First-principles data

## rutile TiO2 (P42/mnm), vanadium (V, which isn't a vacancy) on Ti's site, charge -1, spin 1, about D2h symmetry, nucleus: Ti with 6 O at 1.89 to 2.00 Å, 2.92 Å from the atom with the most spin, mean of 2 alike
DD-PBE0 on HSE06 geometries results
remark: not checked against measurements
⁴⁷Ti quadrupolar coupling constant: 18.4 MHz

## HfSiO4 (I41/amd), Ti on Hf's site, charge -1, spin 1/2, about D2d symmetry, nucleus: Ti with 8 O at 2.12 to 2.27 Å, part of the defect and with the most spin
DFT-HSE06 results
remark: not checked against measurements
⁴⁷Ti quadrupolar coupling constant: 80.8 MHz
quadrupolar asymmetry parameter ηQ: 0.00

## MgO (Fm-3m), Ti on Mg's site next to interstitial H, charge 0, spin 1/2, about Cs symmetry, nucleus: Ti with 1 H at 1.62 Å and 6 O at 2.15 to 2.18 Å, part of the defect and with the most spin
r2SCAN on HSE06 geometries results
remark: not checked against measurements
⁴⁷Ti quadrupolar coupling constant: 43.6 MHz

## β-Ga2O3 (C2/m, No. 12), Ti_Ga-Ca_Ga associate, charge +1, spin 1/2, on the Ga site with 6 O at a mean 2.00 Å and the Ga site with 6 O at a mean 2.00 Å, about C1 symmetry, nucleus: Ti with 6 O at 1.81 to 2.11 Å, part of the defect, 5.12 Å from the atom with the most spin
DD-PBE0 on HSE06 geometries results
remark: not checked against measurements
⁴⁷Ti quadrupolar coupling constant: 12.9 MHz

## 4H-SiC, Ti_Si-Mg_Si associate, 4H polytype, charge -1, spin 1/2, on the quasi-cubic site of Si and the quasi-cubic site of Si, about C1 symmetry, nucleus: Ti with 4 C at 1.92 to 2.03 Å, part of the defect, 4.97 Å from the atom with the most spin
DD-PBE0 on HSE06 geometries results
remark: not checked against measurements
⁴⁷Ti quadrupolar coupling constant: -18.9 MHz

## antiferrodistortive SrTiO3, Ag_Ti, charge -1, spin 1, about C1 symmetry, nucleus: Ti with 6 O at 1.88 to 2.04 Å, 3.94 Å from the atom with the most spin
DD-PBE0 on HSE06 geometries results
remark: not checked against measurements; some of the distortion may be the host's own
⁴⁷Ti quadrupolar coupling constant: -19.2 MHz

## HfZrO4 (Pc, No. 7), H_i-Ti_Hf associate, polar orthorhombic phase, Hf and Zr in alternate (001) planes, charge 0, spin 1/2, about C1 symmetry, nucleus: Ti with 7 O at 2.08 to 2.36 Å and 1 H at 2.30 Å, part of the defect and with the most spin
r2SCAN on HSE06 geometries results
remark: not checked against measurements
⁴⁷Ti quadrupolar coupling constant: 52.4 MHz

## o-HfO2 (Pca21, No. 29), Vac_O-Ti_Hf associate, charge -2, spin 1, on the O site with 4 Hf at a mean 2.18 Å, about C1 symmetry, nucleus: Ti with 6 O at 2.19 to 2.36 Å, part of the defect and with the most spin
PBEsol on HSE06 geometries results
remark: not checked against measurements; the electron may be partly the host's own
⁴⁷Ti quadrupolar coupling constant: -27.3 MHz